## NaAlSi3 (I4mm)
PBEsol results
net spin moment: 0.00 Bohr magnetons per atom

## MgPdSn (F-43m)
the RPA on formation and cohesion (on PBEsol's orbitals) results
E_coh (RPA): 3.23 eV per atom

## PaRuB2 (Pnma)
r2SCAN results
signed spin polarisation of the current (majority +, minority −): -2 %
min. plasma freq. over all directions: 2.25 eV
ωp (maximum over directions): 3.45 eV
ρλ: 16.2 10⁻¹⁶ Ω m²
resistivity × electron MFP, best axis: 11.7 10⁻¹⁶ Ω m²
ρ0λ along the worst transport axis: 21.0 10⁻¹⁶ Ω m²

## Ra2NI (P-3m1)
r²SCAN+rVV10 results
E_f: -1.15 eV per atom

## ThIrSi2 (Cmcm)
phonons alone in r²SCAN, at 300 K results
r2SCAN electron mean free path at 300 K: 7.7 nm

## Ca2AuIn (Fm-3m)
r2SCAN results
net spin moment: 0.00 Bohr magnetons per atom

## melilite-type Sr2ZnSi2O7, species: O2
r2SCAN results
decomposition energy per O2 released: 7.08 eV per molecule
first-stage gravimetric O2 release capacity: 3.9 %

## GaOI (Pca21)
r2SCAN results
r2SCAN-calculated average conduction-band effective mass parallel to the layers: 0.33 m_e

## NbS2Cl2 (Cmce)
Slack's formula on r²SCAN+rVV10's elastic constants results
lattice thermal conductivity at 300 K from the Slack model: 0.4 W/mK

## TeCl (C2/m)
r²SCAN+rVV10 results
theoretical band gap Eg: 1.01 eV

## Pb2O3 (R3c)
r2SCAN results
net spin moment: 0.00 Bohr magnetons per atom

## InBr (I41/amd)
r²SCAN+rVV10 results
electron effective mass: 0.28 m_e

## SmO(OH) (P21)
r2SCAN results
clamped-ion dielectric permittivity ε(∞): 3.58
minimum optical phonon frequency at q = 0: 59 cm^-1
ω_max(Γ) with LO–TO splitting: 3805 cm^-1
average frequency of the IR-active modes: 62 cm^-1

## NbO2(ClO2) (P21)
PBEsol results
net spin moment: 0.00 Bohr magnetons per atom

## KBiNb2O7 (P1)
HSE06 results
net spin moment: 0.00 Bohr magnetons per atom

## OsTe2 (Pnnm)
r²SCAN+rVV10 results
E_f: -0.15 eV per atom